formula; symmetry; case; theory; remark; result
monoclinic Mn2Ti7; C2/m; -; r²SCAN; -; V/N 15.4 A^3/atom
tetragonal ordered Mg0.25Cd0.25Hg0.5Te; I-42m; -; HSE; -; "calculated lowest direct band-gap energy E_dir 1.053 eV; hole effective mass (harmonic mean over directions) 0.197 m_0"
tetragonal BNH2; P43212; at 1 GPa; HSE06+D3(BJ); -; CBM effective mass 1.46 m_0
tetragonal Mo8Cu; I4/mmm; uniaxial strain ε = +1% along [110]; r²SCAN; -; "lattice parameter a 9.375 Å; lattice parameter c 3.141 Å; volumetric mass density 10.00 g cm⁻³; nearest-neighbor distance averaged over all atoms 2.681 Å; shortest bond length from Cu to its first coordination sphere 2.708 Å; maximum distance from Cu to its first-shell neighbors 2.729 Å"
hexagonal CoPt2AuGe2; P-6m2; -; MACE-MPA-0 (machine-learned potential); -; lowest zone-center optical phonon frequency (negative if imaginary) -90.42 cm⁻¹
Ta2Os; P-3m1; -; OFR2; -; ΔHf -0.18 eV atom⁻¹
triclinic C32H16B2Co2O8; P-1; -; HSE; -; calculated bandgap energy 2.69 eV
hexagonal RbGeBi; P63mc; -; N12; -; lowest zone-center optical phonon frequency (negative if imaginary) 18.86 cm⁻¹
monoclinic Si2C3; C2/m; -; GFN1-xTB (tight binding); -; V/N 10.4 A^3/atom
AlGaN2; P3m1; -; r²SCAN; -; "hole effective mass (harmonic mean over directions) 0.694 m_0; shear modulus (VRH average) 121.5 GPa; Young's modulus (Voigt–Reuss–Hill average) 304.3 GPa; stiffness matrix element C11 383.0 GPa; stiffness matrix element C12 137.0 GPa"
rhombohedral AlLuH6; R-3m; at 8 GPa; r²SCAN; -; calculated lowest direct band-gap energy E_dir 3.204 eV
trigonal InGeP; P3m1; (0001) in-plane biaxial strain of -0.75%; SG4; doubtful: the gap is so narrow that the bands may be crossed or inverted; calculated lowest direct band-gap energy E_dir 0.113 eV
TiSi2O6; C2; +1.2% uniaxial strain along [010]; rigid-ion Morse (force field); -; V/N 14.5 A^3/atom
Hg3Se2Te; P31m; -; PET-OMAD-S (machine-learned potential); -; ΔHf -0.17 eV atom⁻¹
monoclinic Ni2IrCo3; P2/m; -; r²SCAN; -; V/N 11.5 A^3/atom
tetragonal Pb2In4RhLa2; I4/mmm; -; rev-vdW-DF2; -; density of states within about 0.2 eV of the Fermi energy 0.469 states/eV per atom